MgZn3S2Se2 [R-3m, #166] was studied in DFT-HSE06, where its volume equals 18 A^3/atom.

Ti3NbMoAl3 [P4mm] was studied in optB86b-vdW (remark: doubtful: it includes the strain energy of another functional's geometry), where its ΔHf equals -0.2 eV atom⁻¹.

Within DFT-r2SCAN, pyrochlore lutetium hafnate is found to have an a-axis length of 10.36 Å, a calculated density of 9.774 g/cc and an average nearest-neighbor distance ⟨dNN⟩ of 2.111 Å. In experiments on Lu2Hf2O7 (defect-fluorite, Fm-3m), the density is 9.95 g/cm³.

Within LDA+SOC, Pb2TiNbO6 [P4/mmm, #123] is found to have a N(E) within ~0.2 eV of EF of 0.286 states/eV per atom.

Within DFT-r2SCAN, Ga2S3 [Imm2] (+0.5% biaxial strain in the (001) plane) is found to have a strain energy Es of 0.196 meV per atom and an average in-plane normal stress (+ tensile, − compressive) of 0.404 GPa.

TiWSSe3 [P3m1, #156] was studied in GFN1-xTB (tight binding) (remark: doubtful: it relaxed to a cell whose proportions differ from the given one's by over 8%), where its N(E) within ~0.2 eV of EF equals 0.762 states/eV per atom, its G_VRH equals 16.84 GPa, its VRH Young's modulus equals 45.73 GPa, its stiffness matrix element C11 equals 142.2 GPa, its stiffness matrix element C12 equals 34.23 GPa and its stiffness matrix element C13 equals 16.38 GPa.

Within SevenNet-l3i5 (machine-learned potential), CrB-type YGe [Cmcm, #63] (remark: without LO-TO splitting) is found to have a highest Γ-point phonon frequency of 196 1/cm.

LaPdNiP2 [I-4m2, #119] was studied in DFT-r2SCAN, where its ρph(300 K) in the ab plane equals 45.11 μΩ·cm, its ρc (phonon-limited, 300 K) equals 25.88 μΩ·cm, its electron-phonon coupling parameter equals 0.494 and its electronic MFP λe (T = 300 K) equals 5.113 nm.